First-principles data

At the DFT (PBEsol) level, AgCuPdSn (space group Pm) shows a mean Pd–neighbor distance (12 nearest neighbors) of 2.833 Å.